1. baddeleyite (ZrO₂), substitutional vanadium on the zirconium site, charge +2, spin 1/2, about C1 symmetry, nucleus: Zr with 7 O at 2.01 to 2.32 Å, 2.15 Å from the atom with the most spin: HSE (remark: hardly checked against measurements for such a metal; a lower, rearranged state exists; the isotropic part is numerically unsure by about 3 MHz; the isotropic part lacks core polarization) ⁹¹Zr hyperfine interaction tensor eigenvalue closest to zero 11.0 MHz, intermediate-magnitude principal value of the ⁹¹Zr hyperfine tensor 12.0 MHz, zirconium-91 principal hyperfine coupling (largest in magnitude) 13.0 MHz
2. HfZrO₄ [Pc], complex formed by substitutional lanthanum on the hafnium site and substitutional nitrogen on the oxygen site, polar orthorhombic phase, Hf and Zr in alternate (001) planes, charge +1, spin 1/2, on the O site with 2 Hf and 2 Zr at a mean 2.19 Å, about C1 symmetry, nucleus: Zr with 7 O at 2.00 to 2.38 Å and 1 N at 2.15 Å, 2.15 Å from the atom with the most spin: HSE (remark: this charge is never the stable one; the isotropic part is numerically unsure by about 3 MHz; the isotropic part lacks core polarization) ⁹¹Zr hyperfine interaction tensor eigenvalue closest to zero 8.77 MHz, intermediate-magnitude principal value of the ⁹¹Zr hyperfine tensor 9.84 MHz, zirconium-91 principal hyperfine coupling (largest in magnitude) 10.6 MHz